Simulation summary

* ordered Sc2AgIn0.5Al0.5 (R-3m), (10-10) surface, 4.2 Å film: r2SCAN WF 3.6 eV
* CaNi2Ga (P63/mmc), (10-10) surface, 7.1 Å film: HSE06 computed band gap E_g 0.0 eV